First-principles data

1. BeGeSb₂(110) surface (I-42d, tetragonal), 10.3 Å thick film: DFT (LDA) work function 4.86 eV
2. ordered Hf₀.₇₅Zr₀.₂₅WAg (I4mm, tetragonal): DFT-r2SCAN density of states within about 0.4 eV of the Fermi level 0.449 states/eV per atom, energy of mixing from HfWAg and ZrWAg in the P4/nmm structure 2.037 meV/atom
3. Sn₂GaLa₆(10-10) surface (P-62m, hexagonal), 21.2 Å thick film: DFT-HSE06 work function 2.56 eV
4. Pb2HgO2Cl2 (C2/m), (010) surface, 3.9 Å film: DFT-r2SCAN surface energy 0.28 J/m2
5. AlRu₃Sc₂ (Cmmm, orthorhombic): r2SCAN+SOC energy of formation -0.61 eV/atom
6. Ti₅Si(100) surface (Cmmm, orthorhombic), 7.8 Å thick film: DFT-r2SCAN surface energy 1.83 J/m2
7. Cu₂AgAlNi₁₂ (P-1, triclinic): EAM (force field) transverse speed of sound in a polycrystal 2.584 km/s, elastic Debye temperature 378.6 K
8. La2Rh3CuAl4 (P-4m2), Pt substituting for Cu, 1 in 4: DFT-r2SCAN lattice constant a 4.283 Å, lattice constant c 10.30 Å, mean distance from the doped site to its 4 nearest neighbours 2.500 Å, change in volume per atom 0.148 %
9. CaAlSiN3 (P21), (100) surface, 14.7 Å film: DFT-HSE06 electron affinity 0.98 eV
10. ZrCuSiP (P4/nmm), neutral Zr vacancy, 32-atom cell, from the pure elements: DFT-PBEsol defect formation energy 4.84 eV
11. NaSrBO₃ (sodium strontium orthoborate) (P2₁/c, monoclinic), Cd replacing Na, site fraction 1/8: DFT-PBEsol computed widest gap near the Fermi level 2.230 eV, computed gap between filled and empty levels 0.172 eV
12. Sn₂Zn₂La₃ (Immm, orthorhombic), neutral La vacancy (7-fold site), 35-atom host supercell, chemical potentials taken from the elemental phases: DFT-PBEsol defect formation energy 2.88 eV